Computed values

r2SCAN meta-GGA run on BaGdO₂ (R3̄m, rhombohedral), (0001) surface plane, top layer a half-occupied layer of Ba, then O finished: mean tensile surface stress (τ11 + τ22)/2 = 0.8 N/m
r2SCAN meta-GGA run on ZrNi4Zn (F-43m), (110) surface, ending in half a plane of Ni over ZrNi2Zn finished: mean tensile surface stress (τ11 + τ22)/2 = 2.0 N/m
r2SCAN meta-GGA run on Magnéli phase V₈O₁₅, (11̄0) surface plane, top layer a half-occupied layer of O, then a half-occupied layer of V, 2 O, V, a half-occupied layer of O and O finished: mean tensile surface stress (τ11 + τ22)/2 = -1.1 N/m
r2SCAN meta-GGA run on MgTaN2 (I41/amd), (001) surface, ending in MgTaN2 over MgTaN2 finished: mean tensile surface stress (τ11 + τ22)/2 = 3.4 N/m
r2SCAN meta-GGA run on Ba₃WO₆ (R3̄, rhombohedral), (011̄2) surface plane, top layer Ba, then BaO₂ finished: mean tensile surface stress (τ11 + τ22)/2 = 0.4 N/m
r2SCAN meta-GGA run on CoNi3Si8 (Pm-3m), (111) surface, ending in 4 Si over CoNi3 finished: mean tensile surface stress (τ11 + τ22)/2 = 1.4 N/m
r2SCAN meta-GGA run on antiperovskite Y₃AlC, (110) surface plane, top layer a half-occupied layer of Y, then YAlC finished: mean tensile surface stress (τ11 + τ22)/2 = 1.3 N/m
r2SCAN meta-GGA run on ordered W₀.₇₅Mo₀.₂₅ (Immm, orthorhombic), (101) surface plane, top layer a half-occupied layer of Mo, then W finished: mean tensile surface stress (τ11 + τ22)/2 = 3.7 N/m
r2SCAN meta-GGA run on TaFeGe (Pnma, orthorhombic), (101) surface plane, top layer TaGe, then Ta finished: mean tensile surface stress (τ11 + τ22)/2 = 2.3 N/m
r2SCAN meta-GGA run on Mg₅In₃ (Fmmm, orthorhombic), (001) surface plane, top layer a half-occupied layer of MgIn, then 2 Mg finished: mean tensile surface stress (τ11 + τ22)/2 = 0.8 N/m
r2SCAN meta-GGA run on Sr3Pd2Ag2Ge4 (Immm), (100) surface, ending in Sr3Pd2Ag2Ge4 over Sr3Pd2Ag2Ge4 finished: mean tensile surface stress (τ11 + τ22)/2 = 0.3 N/m
r2SCAN meta-GGA run on Sc₃CS₂ (Immm, orthorhombic), (001) surface plane, top layer S, then Sc finished: mean tensile surface stress (τ11 + τ22)/2 = 1.2 N/m
r2SCAN meta-GGA run on Yb2Ge (Pnma), (001) surface, ending in Yb over Ge finished: mean tensile surface stress (τ11 + τ22)/2 = 1.2 N/m
r2SCAN meta-GGA run on YNiBC (P4/nmm, tetragonal), (101) surface plane, top layer Y, then Ni finished: mean tensile surface stress (τ11 + τ22)/2 = 0.6 N/m
r2SCAN meta-GGA run on rock-salt MgSe, (210) surface plane, top layer a half-occupied layer of MgSe, then MgSe finished: mean tensile surface stress (τ11 + τ22)/2 = 0.9 N/m
r2SCAN meta-GGA run on BaSrTi2O6 (I4mm), (100) surface, ending in half a plane of O over BaSrTi2O2 finished: mean tensile surface stress (τ11 + τ22)/2 = 0.2 N/m
r2SCAN meta-GGA run on Zr₃ZnIn₂ (P4/mmm, tetragonal), (100) surface plane, top layer a half-occupied layer of ZnIn₂, then 3 Zr finished: mean tensile surface stress (τ11 + τ22)/2 = 1.0 N/m
r2SCAN meta-GGA run on Co₅Al₄Ge (P4/mmm, tetragonal), (101) surface plane, top layer CoAl, then CoAl and CoGe finished: mean tensile surface stress (τ11 + τ22)/2 = 2.1 N/m
r2SCAN meta-GGA run on CuB₂S₄O₁₆ (P1̄, triclinic), (1̄11) surface plane, top layer a half-occupied layer of O, then 2 O, B, O, a half-occupied layer of O and O finished: mean tensile surface stress (τ11 + τ22)/2 = 0.4 N/m
r2SCAN meta-GGA run on Co₂Sn₃Te₃ (R3̄, rhombohedral), (101̄1) surface plane, top layer a half-occupied layer of Sn₂Te₂, then SnTe₂ finished: mean tensile surface stress (τ11 + τ22)/2 = 0.1 N/m
r2SCAN+rVV10 run on C16H36Ag2N4O5 (C2), (20-1) surface, ending in H over H and CH5N finished: mean tensile surface stress (τ11 + τ22)/2 = 0.1 N/m
r2SCAN meta-GGA run on RbAlF₄ (P4/mbm, tetragonal), (001) surface plane, top layer a half-occupied layer of Rb, then F finished: mean tensile surface stress (τ11 + τ22)/2 = -0.6 N/m
r2SCAN+rVV10 run on AuSbTe (C2/c, monoclinic), (010) surface plane, top layer AuSb, then Te finished: mean tensile surface stress (τ11 + τ22)/2 = 0.2 N/m
r2SCAN meta-GGA run on Si-III, (110) surface plane, top layer Si, then 2 Si finished: mean tensile surface stress (τ11 + τ22)/2 = 2.2 N/m
r2SCAN meta-GGA run on Zr₄GeN₂ (Cmcm, orthorhombic), (130) surface plane, top layer Ge, then Zr finished: mean tensile surface stress (τ11 + τ22)/2 = 2.5 N/m
r2SCAN meta-GGA run on Ca₄RhAg (C2/c, monoclinic), (111̄) surface plane, top layer Ca, then Ca finished: mean tensile surface stress (τ11 + τ22)/2 = 0.2 N/m
r2SCAN meta-GGA run on α-La₃Al₁₁, (100) surface plane, top layer La₃Al₁₁, then La₃Al₁₁ finished: mean tensile surface stress (τ11 + τ22)/2 = 1.7 N/m
r2SCAN meta-GGA run on CaIrSn₂ (Cmcm, orthorhombic), (010) surface plane, top layer Ca, then 2 Sn finished: mean tensile surface stress (τ11 + τ22)/2 = 0.7 N/m
r2SCAN meta-GGA run on BaPtGa (P213), (100) surface, ending in BaGa over Pt finished: mean tensile surface stress (τ11 + τ22)/2 = 0.6 N/m
r2SCAN meta-GGA run on Ca₂PdAuAl₄ (Amm2, orthorhombic), (010) surface plane, top layer Ca₂PdAuAl₄, then Ca₂PdAuAl₄ finished: mean tensile surface stress (τ11 + τ22)/2 = 1.6 N/m
r2SCAN meta-GGA run on TiPdGe (Pnma, orthorhombic), (001) surface plane, top layer Pd, then Ge finished: mean tensile surface stress (τ11 + τ22)/2 = 2.6 N/m
r2SCAN meta-GGA run on Ru₂P (Pnma, orthorhombic), (100) surface plane, top layer a half-occupied layer of P, then Ru finished: mean tensile surface stress (τ11 + τ22)/2 = 2.1 N/m